Simulation summary

formula	space group	case	method	calculated bandgap energy [eV]
monoclinic Cs2Pb2BrCl5	Cm, no. 8	-	DFT-PBEsol	3.05
rhombohedral Mg2Hg2Se3Te	R3m, no. 160	+2% biaxial strain in the (11-20) plane	DFT-HSE06	0.68
cubic LaYInCd	F-43m, no. 216	-	DFT-HSE06	0.00
SnGeSi6	Cm	-	HISS	1.01
tetragonal V4W	I4/m, no. 87	-	DFT-HSE06	0.00
orthorhombic LiAl2TaO6	Pnnm, no. 58	-	DFT-HSE06	5.27
tetragonal scandium tantalate	I-4m2, no. 119	-2.25% uniaxial strain along [001]	DD-RSH-CAM	5.06
trigonal Ba3Al2WO9	P-3m1, no. 164	-	DFT-HSE06	3.91